[DFT (r2SCAN)] Hf5N5Sc in No. 12, (1 0 1)-oriented surface: surface energy = 1.73 J/m²
[DFT (r2SCAN)] Si4Ti5 in No. 92, (1 0 0)-oriented surface: surface energy = 2.17 J/m²
[r2SCAN+rVV10] As4CdIn4Se in No. 160, (11-23)-oriented surface: surface energy = 0.74 J/m²
[DFT (r2SCAN)] NiScSi3 in No. 65, (1 3 1)-oriented surface, spin-paired calculation: surface energy = 1.43 J/m²